HSE06 ΔSCF gives an Al atom (bonded to 4 O at 1.76 to 1.78 Å; 5.1 Å into the amorphous Al2O3 from the interface) in a stack of amorphous Al2O3 on amorphous Si3N4 (remark: atoms' shifts narrowly missed their lab check; one small model of the interface; the frozen core made Al's shifts 12% off in test molecules) a ΔEB(Al 2p) referenced to the average line position inside the a-Al2O3 layer of -0.04 eV.